[LAK on r²SCAN geometries] amorphous InGaZnO4, O atom (bonded to 2 Ga and 2 Zn; to 2 Ga and 1 Zn without the defect; 3.88 Å from the defect) at interstitial H (charge -1; as H on metal; nearest metals Ga at 1.6 Å, Zn at 2.0 Å, Ga at 2.8 Å, In at 3.0 Å and Ga at 3.3 Å) (remark: such values missed their lab check; a learned potential made the glass; usually not the lowest form at this charge; includes a lasting rearrangement of the glass; the sign means little, as η is near 1): quadrupole coupling C_Q of ¹⁷O = 2.16 MHz
[DFT (r2SCAN)] In-Ga-Zn oxide (amorphous, 10:1:1 metal atomic ratio), O atom (bonded to 4 In; 2.55 Å from the defect) at an O vacancy holding two H (charge 0; as two H on metals; the missing O was bonded to 2 In, 1 Ga and 1 Zn; nearest metals Ga at 2.2 Å, Zn at 2.2 Å, In at 2.2 Å, In at 2.3 Å and In at 3.6 Å) (remark: such values missed their lab check; a learned potential made the glass): quadrupole coupling C_Q of ¹⁷O = 2.07 MHz, field-gradient asymmetry η = 0.20
[HSE06 on r²SCAN geometries] amorphous InGaO_x (In/Ga = 2/1), O atom (bonded to 2 In and 1 Ga; 3.60 Å from the defect) at interstitial H (charge +1; as a hydroxyl; nearest metals Ga at 2.3 Å, Ga at 2.5 Å, In at 2.7 Å, In at 3.1 Å and In at 3.3 Å) (remark: such values missed their lab check; a learned potential made the glass; includes a lasting rearrangement of the glass): quadrupole coupling C_Q of ¹⁷O = 6.17 MHz
[LAK on r²SCAN geometries] In-Ga-Zn oxide (amorphous, 1:1:4 metal atomic ratio), O atom (neighbours Ga at 1.84 Å (which has 3 O), Ga at 1.89 Å (4 O), In at 2.14 Å (2 O); 3.08 Å from the defect) at an O vacancy holding one H (charge -1; as H on metal; the missing O was bonded to 1 Ga and 2 Zn; nearest metals Ga at 1.9 Å, Zn at 2.0 Å, Zn at 2.5 Å, Zn at 3.5 Å and Zn at 3.6 Å) (remark: such values missed their lab check; a learned potential made the glass; metals trap two of the electrons, and in HSE06 such forms are almost never as stable as charge +1; includes a lasting rearrangement of the glass): quadrupole coupling C_Q of ¹⁷O = 4.05 MHz, field-gradient asymmetry η = 0.75
[LAK on r²SCAN geometries] amorphous Ga-Zn oxide (Ga:Zn = 2:1), O atom (bonded to 2 Ga and 1 Zn; 2.44 Å from the defect) at interstitial H (charge -1; as a hydroxyl; nearest metals Ga at 2.5 Å, Ga at 2.5 Å, Zn at 2.6 Å, Zn at 2.7 Å and Ga at 3.1 Å) (remark: such values missed their lab check; a learned potential made the glass; metals trap two of the electrons, and in HSE06 such forms are almost never as stable as charge +1; includes a lasting rearrangement of the glass): quadrupole coupling C_Q of ¹⁷O = 4.72 MHz
[HSE06 on r²SCAN geometries] In-Ga-Zn oxide (amorphous, 3:1:2 metal atomic ratio), O atom (bonded to 2 In and 1 Zn; to 3 In and 1 Zn without the defect; 2.70 Å from the defect) at an O vacancy holding two H (charge 0; as two H on metals; the missing O was bonded to 1 In, 1 Ga and 2 Zn; nearest metals Zn at 1.9 Å, Ga at 1.9 Å, Zn at 2.2 Å, In at 2.8 Å and Ga at 3.4 Å) (remark: such values missed their lab check; a learned potential made the glass): quadrupole coupling C_Q of ¹⁷O = 5.98 MHz
[DFT (r2SCAN)] amorphous Ga-Zn oxide (Ga:Zn = 1:1), O atom (bonded to 4 Zn at 1.96 to 2.09 Å), defect-free, quenched sample 2 (remark: such values missed their lab check; a learned potential made the glass): quadrupole coupling C_Q of ¹⁷O = 0.96 MHz, field-gradient asymmetry η = 0.88
[LAK on r²SCAN geometries] amorphous InZnO_x (In/Zn = 1/1), O atom (neighbours Zn at 1.93 Å (which has 4 O), Zn at 1.96 Å (2 O), Zn at 1.97 Å (5 O), In at 2.12 Å (5 O); 3.06 Å from the defect) at an O vacancy (charge 0; the missing O was bonded to 1 In and 3 Zn; nearest metals Zn at 1.4 Å, Zn at 1.8 Å, Zn at 1.9 Å, In at 2.3 Å and Zn at 3.0 Å) (remark: such values missed their lab check; a learned potential made the glass; the sign means little, as η is near 1): quadrupole coupling C_Q of ¹⁷O = 1.16 MHz, field-gradient asymmetry η = 0.94
[LAK on r²SCAN geometries] In-Ga-Zn oxide (amorphous, 1:2:1 metal atomic ratio), O atom (bonded to 1 In, 1 Ga and 2 Zn; 2.80 Å from the defect) at an O vacancy holding one H (charge -1; as H on metal; the missing O was bonded to 1 In, 1 Ga and 1 Zn; nearest metals In at 2.0 Å, Zn at 2.1 Å, Ga at 2.6 Å, Ga at 3.2 Å and Zn at 3.5 Å) (remark: such values missed their lab check; a learned potential made the glass; metals trap two of the electrons, and in HSE06 such forms are almost never as stable as charge +1; includes a lasting rearrangement of the glass): quadrupole coupling C_Q of ¹⁷O = 3.20 MHz
[DFT (r2SCAN)] amorphous In-Ga-Zn oxide (In:Ga:Zn = 2:1:2), O atom (bonded to 1 In, 1 Ga and 1 Zn; 3.85 Å from the defect) at interstitial H (charge -1; as a hydroxyl; nearest metals Ga at 2.3 Å, In at 2.4 Å, Zn at 2.7 Å, In at 2.7 Å and Zn at 2.8 Å) (remark: such values missed their lab check; a learned potential made the glass; it may ionize in a larger cell; metals trap two of the electrons, and in HSE06 such forms are almost never as stable as charge +1): quadrupole coupling C_Q of ¹⁷O = 4.66 MHz, field-gradient asymmetry η = 0.28
[DFT (r2SCAN)] amorphous InZnO_x (In/Zn = 1/3), O atom (bonded to 2 In and 2 Zn at 1.98 to 2.21 Å), defect-free, quenched sample 2 (remark: such values missed their lab check; a learned potential made the glass): quadrupole coupling C_Q of ¹⁷O = 1.43 MHz, field-gradient asymmetry η = 0.67
[LAK on r²SCAN geometries] amorphous In2O3, O atom (bonded to 3 In; 3.13 Å from the defect) at an O vacancy (charge 0; the missing O was bonded to 4 In; nearest metals In at 2.0 Å, In at 2.0 Å, In at 2.4 Å, In at 2.7 Å and In at 4.0 Å) (remark: such values missed their lab check; a learned potential made the glass; it may ionize in a larger cell): quadrupole coupling C_Q of ¹⁷O = 2.48 MHz
[HSE06 on r²SCAN geometries] In-Ga-Zn oxide (amorphous, 4:2:3 metal atomic ratio), O atom (neighbours Zn at 2.00 Å (which has 5 O), In at 2.10 Å (4 O), In at 2.30 Å (5 O), In at 2.31 Å (5 O); 2.6 Å from the defect) at an O vacancy (charge 0; the missing O was bonded to 1 In, 1 Ga and 1 Zn; nearest metals Ga at 1.6 Å, Zn at 1.7 Å, In at 2.3 Å, In at 3.0 Å and Zn at 3.1 Å) (remark: such values missed their lab check; a learned potential made the glass): quadrupole coupling C_Q of ¹⁷O = -3.46 MHz, field-gradient asymmetry η = 0.28
[DFT (r2SCAN)] amorphous InGaO_x (In/Ga = 3/1), O atom (bonded to 3 In and 1 Ga; 3.50 Å from the defect) at interstitial H (charge +1; as a hydroxyl; nearest metals In at 2.8 Å, Ga at 2.9 Å, In at 2.9 Å, In at 3.1 Å and In at 3.1 Å) (remark: such values missed their lab check; a learned potential made the glass; includes a lasting rearrangement of the glass): quadrupole coupling C_Q of ¹⁷O = 2.40 MHz, field-gradient asymmetry η = 0.76
[r²SCAN with semicore states] amorphous In-Ga-Zn oxide (In:Ga:Zn = 1:1:2), O atom (bonded to 2 In, 1 Ga and 1 Zn at 1.91 to 2.32 Å), defect-free, quenched sample 1 (remark: such values missed their lab check; a learned potential made the glass): quadrupole coupling C_Q of ¹⁷O = -1.91 MHz
[r²SCAN with semicore states] In-Ga-Zn oxide (amorphous, 2:2:1 metal atomic ratio), O atom (bonded to 1 In and 2 Ga at 1.82 to 2.31 Å), defect-free, quenched sample 2 (remark: such values missed their lab check; a learned potential made the glass; the sign means little, as η is near 1): quadrupole coupling C_Q of ¹⁷O = 3.68 MHz